When the (10-11) surface of Ta6Ru7 [R-3m] (13.1 Å film) is calculated with DFT-HSE06, the computed VBM–CBM gap is 0.00 eV.
When monoclinic KRbSnI6 [Pc] is calculated with HSE06@PBE, the computed VBM–CBM gap is 1.51 eV.
We ran HISS+SOC on the (100) surface plane of tetragonal Cs2SnCl3Br [I4mm] (13.7 Å film) and found that its computed VBM–CBM gap is 2.72 eV.
We ran DFT-HSE06 on the (0001) surface plane of rhombohedral Zn6InGa8 [R-3] (9.4 Å film) and found that its computed VBM–CBM gap is 0.00 eV.
When the (010) surface plane of monoclinic ordered In0.25Ga0.75P0.5As0.5 [Cm] (8.0 Å film) is calculated with HSE06@PBE, the computed VBM–CBM gap is 1.79 eV.
When hexagonal TaW3S6Se2 [P-6m2] is calculated with SG4, the computed VBM–CBM gap is 0.00 eV.
When tetragonal K2CdSnS4 [I-42m] is calculated with MVS, the computed VBM–CBM gap is 3.36 eV. When K2CdSnS4 (monoclinic) is measured, the band gap is 2.2 eV.
We ran HSE06+D3 on monoclinic OsHBr6 [C2/m] and found that its computed VBM–CBM gap is 1.15 eV.
We ran DFT-r2SCAN on the (11-20) surface plane of rhombohedral Ti3NiS6 [R-3] (11.5 Å film) and found that its computed VBM–CBM gap is 0.00 eV. As measured, bulk Ni0.3333TiS2 (alloy) has a band gap of 0 eV (a metal, no gap).
When tetragonal CsBaTeF [P4/nmm] is calculated with DFT-HSE06, the computed VBM–CBM gap is 2.06 eV.
When Mg2Ga [R32] is calculated with SCAN+rVV10, the computed VBM–CBM gap is 0.00 eV.
When the (11-20) surface plane of rhombohedral LaZnPS [R-3m] (10.8 Å film) is calculated with HISS, the computed VBM–CBM gap is 2.22 eV.
We ran DFT-HSE06 on monoclinic Mg15Rh3Cu2Hg [C2/m] and found that its computed VBM–CBM gap is 0.00 eV.
When the (010) surface plane of monoclinic ordered In1.5Al0.5NAs [Cm] (5.5 Å film) is calculated with DFT-HSE06, the computed VBM–CBM gap is 1.16 eV.
We ran BEEF-vdW on the (110) surface of In3Se2S2 [C2/m] (14.8 Å film) and found that its computed VBM–CBM gap is 0.40 eV.
We ran HSE06+D3 on monoclinic HfZrTiS3Se3 [Cm] and found that its computed VBM–CBM gap is 0.90 eV.
When the (001) surface of ZrGe3 [Cmcm] (5.7 Å film) is calculated with DFT-HSE06, the computed VBM–CBM gap is 0.00 eV.
We ran DFT-HSE06 on the (100) surface plane of tetragonal CaZnGa3 [I-4m2] (8.3 Å film) and found that its computed VBM–CBM gap is 0.00 eV.
We ran DFT (LDA) on tetragonal MnFe2Ni3 [P4/nmm] and found that its computed VBM–CBM gap is 0.00 eV.
When the (001) surface of CuZn2P2O8 [P-1] (6.1 Å film) is calculated with PBEsol+DMFT, the computed VBM–CBM gap is 3.89 eV.
When the (110) surface of MgAu8Al2 [C2/m] (7.7 Å film) is calculated with HSEsol, the computed VBM–CBM gap is 0.00 eV.
We ran HISS+SOC on the (10-11) surface plane of hexagonal WN2 [P6_422] (11.9 Å film) and found that its computed VBM–CBM gap is 0.86 eV.
We ran DFT-HSE06 on the (100) surface of tetragonal BaO2 [I4/mmm] (20.8 Å film) and found that its computed VBM–CBM gap is 3.01 eV.
We ran WC on the (100) surface of Ag5F4Br [I4/m] (11.7 Å film) and found that its computed VBM–CBM gap is 0.22 eV.
We ran HSEsol+SOC on the (10-10) surface plane of hexagonal Ti6Bi2P [P-62m] (12.5 Å film) and found that its computed VBM–CBM gap is 0.00 eV.
We ran HSE12 on tetragonal TaVCo [P4/nbm] and found that its computed VBM–CBM gap is 0.00 eV.
We ran vdW-DF-C09 on the (11-20) surface of In2CoNiSb2 [R3m] (8.7 Å film) and found that its computed VBM–CBM gap is 0.00 eV.
When a slab cut parallel to the (010) plane of CaPtGa2 (about 10 Å thick) is calculated with HISS, the computed VBM–CBM gap is 0.00 eV.
We ran HISS+SOC on the (100) surface plane of tetragonal BaBiS2F [P4/nmm] (6.3 Å film) and found that its computed VBM–CBM gap is 0.28 eV.
When tetragonal MgSc2Ni [P4/mmm] is calculated with HSE12s, the computed VBM–CBM gap is 0.00 eV.
We ran DFT-r2SCAN on the (100) surface plane of orthorhombic BaCaZnP2 [Cmc2_1] (8.3 Å film) and found that its computed VBM–CBM gap is 1.12 eV.
When a 2D sheet of rhombohedral HfSnPtSe6 [R3] (3 layers) is calculated with HSE06+D3(BJ), the computed VBM–CBM gap is 1.53 eV.